RuSi (Pm-3m), V_Ru–I complex; RPBE on rescaled r2SCAN geometries (remark: not checked against measurements; the small cell strains the interstitial, raising its energy); log10 of the vacancy concentration per host atom required to trap 50% of the I at 100 °C: -64.0; log10 of the vacancy concentration per host atom required to trap 50% of the I at 400 °C: -35.2; log10 of the vacancy concentration per host atom required to trap 50% of the I at 800 °C: -21.8